Simulation summary

Q: What does r²SCAN give for a (213)-oriented surface of Ag₂HgZnCl₄ (I4̄2m) (remark: perhaps lowered by a distortion)?
A: The surface energy is 0.0 J/m².